the gas-phase dissociative ionization e⁻ + SnH(NMe2)2 → Sn(NMe2)2⁺ + H + 2 e⁻ was studied in r2SCAN-D4//ωB97X-D3(BJ) (remark: not checked against measurements), where its thermochemical threshold energy at 0 K equals 8.19 eV.

gas-phase dissociative attachment (e + Ta(SiH$_{3}$)F$_{4}$ → SiH$_{3}$⁻ + TaF$_{4}$) was studied in r2SCAN-D4//ωB97X-D3(BJ) (remark: not checked against measurements), where its thermochemical threshold energy at 0 K equals 0.95 eV.

Within PBE0-D3(BJ)//ωB97X-D3(BJ), the gas-phase dissociative ionization e⁻ + Al(EtCp) → Al + EtCp⁺ + 2 e⁻ (remark: not checked against measurements; a ground state's spin is unsure) is found to have a thermochemical threshold energy at 0 K of 11.70 eV.

the electron-induced fragmentation of gas-phase CH into H⁺, a neutral carbon atom and 2 outgoing electrons was studied in CCSD(T)//ωB97X-D3(BJ) (remark: not checked against measurements), where its thermochemical threshold energy at 0 K equals 17.02 eV.

the electron-induced heterolytic cleavage WHCl$_{5}$ → WCl$_{5}$⁺ + H⁻ in the gas phase was studied in PBE0-D3(BJ)//ωB97X-D3(BJ) (remark: not checked against measurements), where its thermochemical threshold energy at 0 K equals 9.27 eV.

Within PBE0-D3(BJ)//ωB97X-D3(BJ), the dissociative (e,2e) ionization of gas-phase InF$_{2}$(OH) to OH⁺ and neutral InF$_{2}$ (remark: not checked against measurements) is found to have a thermochemical threshold energy at 0 K of 16.19 eV.

electron-impact cracking of SiHFClBr gas to SiFClBr⁺ + H + 2e⁻ was studied in B2GP-PLYP-D3(BJ)//ωB97X-D3(BJ) (remark: not checked against measurements), where its thermochemical threshold energy at 0 K equals 11.86 eV.

the gas-phase ion-pair formation e⁻ + MoCl3(NCMe) → MoCl2(NCMe)⁺ (rearranged) + Cl⁻ + e⁻ (NCMe: acetonitrile) was studied in ωB97M-V//ωB97X-D3(BJ) (remark: not checked against measurements), where its thermochemical threshold energy at 0 K equals 6.92 eV.

the gas-phase dissociative ionization e⁻ + SiHMe(OEt)2 → SiMe(OEt)2⁺ + H + 2 e⁻ was studied in r2SCAN-D4//ωB97X-D3(BJ) (remark: not checked against measurements), where its thermochemical threshold energy at 0 K equals 9.70 eV.

the gas-phase dissociative ionization e⁻ + SiMe3(OMe) → SiMe2(OMe) + CH3⁺ + 2 e⁻ was studied in CCSD(T)//ωB97X-D3(BJ) (remark: not checked against measurements), where its thermochemical threshold energy at 0 K equals 13.79 eV.

the gas-phase DEA reaction SbI$_{2}$ + e⁻ → SbI + I⁻ was studied in B2GP-PLYP-D3(BJ)//ωB97X-D3(BJ) (remark: not checked against measurements), where its thermochemical threshold energy at 0 K equals -0.85 eV.

the gas-phase dissociative ionization e⁻ + Al(vinyl)Cl → AlCl + C2H3⁺ + 2 e⁻ was studied in PBE0-D3(BJ)//ωB97X-D3(BJ) (remark: not checked against measurements), where its thermochemical threshold energy at 0 K equals 10.58 eV.